Computed values

According to PBEsol, ordered W0.75Mo0.25O3 (space group Pmm2) (ε_biax = -1% in the (010) plane) has a strain energy per atom of 2.424 meV per atom and a mean in-plane stress (negative in compression) of -2.575 GPa.

At the PBEsol level, Pb2Cd2SnS5 (space group I4mm) (+1% biaxial strain in (110), no Poisson relaxation) shows a strain energy per atom of 1.836 meV per atom and a mean in-plane stress (negative in compression) of 1.388 GPa.

At the PET-OMat-S (machine-learned potential) level, Ce2AsCl2I (space group P4mm) (under uniaxial strain of +2% in the [001] direction) shows a strain energy per atom of 2.602 meV per atom and a uniaxial stress (tension positive) of 1.482 GPa.

At the PBEsol level, Yb3InC (space group Pm-3m) (under uniaxial strain of -1.5% in the [111] direction) shows a strain energy per atom of 0.984 meV per atom.

At the r²SCAN level, PoSe3 (space group Im-3m) (ε_biax = +2.25% in the (001) plane) (remark: doubtful) shows a strain energy per atom of 9.826 meV per atom.

According to PBEsol, Y3ScO6 (space group R3) (under uniaxial strain of +1.6% in the [0001] direction) has a strain energy per atom of 1.523 meV per atom and a uniaxial stress (tension positive) of 2.273 GPa.

At the PBEsol level, Y6ScInN8 (space group P2/m) (ε_biax = -0.5% in the (100) plane) shows a strain energy per atom of 0.843 meV per atom and a mean in-plane stress (negative in compression) of -1.860 GPa.

According to SevenNet-l3i5 (machine-learned potential), RuCoAg2Al6 (space group P3m1) (-3.6% biaxial strain in (10-10), no Poisson relaxation) has a strain energy per atom of 44.79 meV per atom and a mean in-plane stress (negative in compression) of -13.62 GPa.

According to PET-OMat-S (machine-learned potential), SrPd5Ge2 (space group Immm) (+3.6% biaxial strain in the (001) plane) has a strain energy per atom of 22.20 meV per atom and a mean in-plane stress (negative in compression) of 5.285 GPa.

At the PET-OMat-S+D3(BJ) (machine-learned potential) level, beta-arsenic tritelluride (ε_biax = +0.75% in the (0001) plane) shows a strain energy per atom of 0.652 meV per atom and a mean in-plane stress (negative in compression) of 0.489 GPa.

According to MEAM (force field), A15 Mo3Pt (ε_biax = -1% in the (001) plane) has a strain energy per atom of 5.607 meV per atom and a mean in-plane stress (negative in compression) of -6.290 GPa.

According to MEAM (force field), B20 PtAl (space group P2_13) (under uniaxial strain of -0.8% in the [001] direction) has a strain energy per atom of 0.823 meV per atom and a uniaxial stress (tension positive) of -2.307 GPa.

At the non-SCC DFTB (tight binding) level, moganite (silica) (+1.6% biaxial strain in (010), no Poisson relaxation) shows a strain energy per atom of 1.310 meV per atom and a mean in-plane stress (negative in compression) of 1.045 GPa.

At the MACE-MPA-0 (machine-learned potential) level, CoAu5 (space group P4/mmm) (-0.75% biaxial strain in the (001) plane) shows a strain energy per atom of 0.460 meV per atom and a mean in-plane stress (negative in compression) of -0.600 GPa.

At the PBEsol level, triclinic magnesium pyrovanadate (under uniaxial strain of -0.5% in the [010] direction) shows a strain energy per atom of 0.099 meV per atom and a uniaxial stress (tension positive) of -0.538 GPa.

According to EAM (force field), TaCoNi2 (space group Amm2) (ε_biax = +1.5% in the (001) plane) has a strain energy per atom of 5.494 meV per atom and a mean in-plane stress (negative in compression) of 4.786 GPa.

At the PET-OMat-S (machine-learned potential) level, PrVOSe2 (space group C2/m) (ε_biax = -0.5% in the (001) plane) shows a strain energy per atom of 0.527 meV per atom and a mean in-plane stress (negative in compression) of -0.862 GPa.

At the r²SCAN+D3(BJ) level, gold (under uniaxial strain of +2.4% in the [110] direction, other dimensions fixed) (remark: doubtful: the k-mesh, or the interpolation on it, may be too coarse) shows a strain energy per atom of 3.788 meV per atom and a uniaxial stress (tension positive) of 3.314 GPa.

At the vdW-DF2 level, ordered Hg0.6Zn0.4Se (space group Cm) (under uniaxial strain of +2% in the [100] direction) shows a strain energy per atom of 1.752 meV per atom and a uniaxial stress (tension positive) of 0.960 GPa.

According to PET-OMat-S+D3(BJ) (machine-learned potential), Be2BO3H (space group R-3c) (ε_biax = +3% in the (0001) plane) has a strain energy per atom of 21.37 meV per atom and a mean in-plane stress (negative in compression) of 11.46 GPa.

At the PET-MAD-S 1.6+D3(BJ) (machine-learned potential) level, Mg6Zn3HgS2Te8 (space group Cm) (ε_biax = -2% in the (100) plane) shows a strain energy per atom of 5.931 meV per atom and a mean in-plane stress (negative in compression) of -1.644 GPa.

According to r²SCAN, monoclinic zirconium dioxide ([100]–[010] shear strain: +4.5%) has a strain energy per atom of 9.781 meV per atom and a shear stress component of 5.853 GPa.

At the EAM (force field) level, NiAg4Al5 (space group P3m1) (ε_biax = -1% in the (0001) plane) (remark: doubtful: it relaxed to a cell whose proportions differ from the given one's by over 8%) shows a strain energy per atom of 2.031 meV per atom and a mean in-plane stress (negative in compression) of -2.053 GPa.

At the SevenNet-l3i5 (machine-learned potential) level, Sn4GeSiC2 (space group Pm) (+4.5% uniaxial strain along [100], other dimensions held) shows a strain energy per atom of 10.34 meV per atom and a uniaxial stress (tension positive) of 2.897 GPa.